Computed values

Compound, Symmetry, System, Theory, Work function [eV]
Zr2N, I41/amd, "(001) surface, 4.8 Å film", MS1, 2.81